{"formula": "La2Cu3InGe4", "sg": "P-4m2", "xc": "DFT (r2SCAN)", "color coordinate L*": 78, "redness (a*)": 0.00, "b* (CIELAB color)": 0.00, "CIELAB chroma": 0.00}
{"formula": "orthorhombic Y5RuPt2", "sg": "Pbam, No. 55", "xc": "DFT (r2SCAN)", "color coordinate L*": 75, "redness (a*)": 2, "b* (CIELAB color)": 1, "CIELAB chroma": 2}
{"formula": "tetragonal LaNiPdSn2", "sg": "P4/nmm, No. 129", "xc": "DFT (r2SCAN)", "color coordinate L*": 74, "redness (a*)": 2, "b* (CIELAB color)": 11, "CIELAB chroma": 11}
{"formula": "hexagonal Mn4AuGaC2", "sg": "P-6m2, No. 187", "xc": "DFT (r2SCAN)", "color coordinate L*": 78, "redness (a*)": -1, "b* (CIELAB color)": 5, "CIELAB chroma": 5}
{"formula": "Sr2Mg4Au3Zn", "sg": "P-4m2", "xc": "DFT (r2SCAN)", "color coordinate L*": 90, "redness (a*)": -1, "b* (CIELAB color)": 1, "CIELAB chroma": 1}
{"formula": "Sr2MgCu3Ge4", "sg": "P-4m2", "xc": "DFT (r2SCAN)", "color coordinate L*": 71, "redness (a*)": 13, "b* (CIELAB color)": 9, "CIELAB chroma": 15}
{"formula": "orthorhombic Ba2GaGeAs", "sg": "Pmmn, No. 59", "xc": "r²SCAN+rVV10", "color coordinate L*": 67, "redness (a*)": -1, "b* (CIELAB color)": 1, "CIELAB chroma": 1}
{"formula": "hexagonal Zr6NiP2", "sg": "P-62m, No. 189", "xc": "DFT (r2SCAN)", "color coordinate L*": 79, "redness (a*)": -2, "b* (CIELAB color)": 4, "CIELAB chroma": 4}